double perovskite Sr2SmSbO6, antimony-on-samarium antisite defect, in the growth that favours it most by r²SCAN with HSE06 band edges (remark: further charges may be stable) -> formation energy with the Fermi level at midgap 0.77 eV